Crystal, Space group, Case, Functional, Remark, Result
MoN (molybdenum mononitride), Pnma, "solute Ni atoms, rich limits set by the pure elements or spontaneous vacancies, ignoring other compounds", RPBE on r2SCAN geometries, "not checked against measurements; the perfect host can distort, which makes this less sure; this route is in doubt", "equilibrium interstitial diffusion activation energy Q in the Mo-rich limit, measured from its lowest-energy site 4.96 eV; equilibrium interstitial diffusion activation energy Q in the N-rich limit, measured from its lowest-energy site 5.40 eV"
amorphous form of Ga2O3, -, "O atom (bonded to 3 Ga; 2.45 Å from the defect) at an O vacancy (charge 0; the missing O was bonded to 3 Ga; nearest metals Ga at 1.5 Å, Ga at 1.6 Å, Ga at 2.5 Å, Ga at 3.3 Å and Ga at 3.3 Å)", HSE06 on r2SCAN geometries, such values missed their lab check; a learned potential made the glass, ¹⁷O quadrupolar coupling constant C_Q 6.40 MHz
the Σ19 (331)[1-10] symmetric tilt grain boundary in rock-salt TaC, -, -, DFT-r2SCAN, -, "radius of the largest interstitial hole, to the nearest nucleus 2.19 Å"
the gas-phase ligand exchange GeCl4 + AlH3 → GeHCl3 + AlH2Cl, -, -, CCSD(T)//ωB97X-D3(BJ), "not checked against measurements; part of the path wasn't followed, so the barrier may be higher; its basis overbinds saddles with such heavy atoms, so the barrier is probably too low", enthalpy of the singlet transition state relative to the separated reactants at 298 K -5.8 kJ mol⁻¹
"dried amorphous SiO2, with strained, exposed Si and 1.4 free OH per nm²", -, "reaction O-H* + SiMe3(NMe2) → O-SiMe3* + HNMe2 (SiMe3(NMe2) = (dimethylamino)trimethylsilane), 1.45 nm² cell", optB88-vdW//r2SCAN+rVV10, not checked against measurements; one patch of a glass that a learned potential made; the slab has a lower form, "final-state energy with products adsorbed, relative to reactants at infinite separation -1.71 eV; reaction energy from the separated reactants to the separated products -1.10 eV; energy of desorption of the volatile product 0.61 eV"
"clean NiSi(010) (Pnma setting, b the shortest axis)", -, "F atom (in C4F6, which has no bond to the surface; bonded to C; F-C 1.30 Å; one of 2 alike) of reacted octafluorocyclobutane (split into C4F6 (with no bond to the surface) and 2 × F (on Si)), coverage 0.89 per nm²", r2SCAN ΔSCF on r2SCAN+rVV10 geometries, "its lab check passed, but had no case like this; the thin slab distorts; the surface is metastable, as it has a lower form; other products may be lower; a charge-transfer final state, so the main line may lie higher", fluorine 1s electron binding energy below the Fermi level after calibration against a single experimental peak 688.38 eV
free-standing (101) slab of tetragonal (P42/nmc) Hf0.5Zr0.5O2 with 6 cation layers, -, "indexed on a 3.6 × 3.6 × 5.2 Å cell, Hf and Zr in alternate planes, bare, doped with 2 N for O and 1 O vacancy per 45 Å² cell, dopants in the middle layers", r2SCAN+rVV10, not checked against measurements; the doped film is only metastable; the k-mesh can miss a band edge, E_vac − E_VBM at the surface with the higher E_vac 6.84 eV; surface ionization potential on the side where the vacuum level lies lower 6.35 eV; electron affinity (EA) at the higher-vacuum-level face 3.15 eV; E_vac − E_CBM on the side where the vacuum level is lower 2.66 eV; theoretical band-gap energy (counting any surface states) 3.69 eV
amorphous In-Zn mixed oxide with a molar In-to-Zn ratio of 1:1, -, "O atom (neighbours Zn at 2.02 Å (which has 4 O), Zn at 2.02 Å (4 O), Zn at 2.06 Å (4 O), In at 2.14 Å (4 O); 2.36 Å from the defect) at an O vacancy (charge +1; the missing O was bonded to 2 In and 2 Zn; nearest metals Zn at 1.9 Å, In at 2.0 Å, In at 2.1 Å, Zn at 2.3 Å and Zn at 3.1 Å)", DFT-r2SCAN, not checked against measurements; a learned potential made the glass; it may ionize in a larger cell; this form is never the stable one in HSE06, ¹⁷O a_iso -53.5 MHz; principal value of A(¹⁷O) with the smallest magnitude -45.4 MHz; intermediate-magnitude ¹⁷O A-tensor principal component -45.5 MHz; principal ¹⁷O HFCC (largest in magnitude) -69.5 MHz
amorphous Al2O3 between Ru(0001) electrodes, -, mean line of the regular O atoms 3 to 5.5 Å from the metal in the amorphous Al2O3 in a stack, r2SCAN ΔSCF, "one small model of the interface; the stack has a lower, rebuilt form; the oxide's binding energies are probably too high", "O 1s CEBE (zero at E_F, scale calibrated to one measured line) 531.38 eV"
amorphous ZrO2 network, -, "one Ar atom, at one cell's bottleneck, centred 2.23 Å from the nearest atom of the undisturbed glass, closest contact Ar to O 2.59 Å", r2SCAN+rVV10, not checked against measurements; a learned potential made the glass; bonds of the glass change; what the saddle joins is unconfirmed; the barrier is only a lower bound for its path, "permeation barrier (highest point on the lowest-barrier path through the glass, relative to the free gas) 5.18 eV; percolation barrier for diffusion through the glass, measured from the deepest site 4.02 eV; ZPE correction to the activation energy of permeation 0.03 eV"
m-hafnium oxide, -, "N interstitial defect, net spin 0 μB at charge +1 and 1 μB at charge 0, in a metastable form at charge +1", DFT-r2SCAN, -, configuration-coordinate difference ΔQ between the q = +1 and q = 0 equilibrium geometries 7.02 amu^½ Å; maximum atomic displacement between charge states +1 and 0 0.93 Å
Mo (molybdenum), Im-3m, "exchange of a solute Pt atom with a neighboring Mo vacancy, 2.73 Å jump with fractional vector 0.5, 0.5, 0.5", RPBE, not checked against measurements, migration barrier 0.76 eV
a-InGaZnO4 obtained at a quenching rate of 270 K ps⁻¹, -, "Ga atom (bonded to 4 O; 2.74 Å from the defect) at an O vacancy holding one H (charge +1; as H on metal; the missing O was bonded to 2 In and 2 Zn; nearest metals Zn at 1.8 Å, Zn at 1.8 Å, In at 2.6 Å, In at 2.7 Å and Ga at 2.8 Å)", DFT-r2SCAN, "not checked against measurements; a learned potential made the glass; without the cell's charged background, about 0.2 eV higher per unit of positive charge; with the core hole its sign may differ", "initial-state Ga 1s core-level shift (CLS) from the mean Ga binding energy in the defect-free film 0.00 eV; Ga 1s binding energy shift in the initial-state approximation, relative to the same atom without the defect 0.01 eV"
protonolysis reaction TiF4 + (CH3)3CNH2 → Ti((CH3)3CNH)F3 + HF in the gas phase, -, -, ωB97M-V//ωB97X-D3(BJ), this method missed its lab check on transition metals' reaction enthalpies, reaction enthalpy ΔH_r (298 K) 75.4 kJ mol⁻¹; Gibbs free energy of reaction at 100 °C and 1 bar 80.4 kJ mol⁻¹; Gibbs free energy of reaction at 200 °C and 1 bar 82.3 kJ mol⁻¹; Gibbs free energy of reaction at 300 °C and 1 bar 84.0 kJ mol⁻¹; Gibbs free energy of reaction at 400 °C and 1 bar 85.7 kJ mol⁻¹
Na2PdH2, I4/mmm, r2SCAN structure, r2SCAN + SOC + Boltzmann transport with a constant mean free path, the same calculation in r2SCAN missed its lab check; so anisotropic that a polycrystal's value can lie far from the mean, "295 K Hall concentration (unsigned, from the mean Hall coefficient) 0.0751 ×10²² cm⁻³; ratio of Hall mobility to mean free path (in nm) at 295 K 10.2 cm²/Vs"
Zr on W's site beside O on Se's site in free-standing monolayer 2H-WSe2, -, -, dielectric-dependent range-separated hybrid r2SCAN, depends on the cell's size; such values missed their lab check, (+/0) charge transition level above the VBM 0.14 eV; donor ionization energy (+/0) 2.44 eV; position of the +1/0 defect transition level relative to E_vac -5.63 eV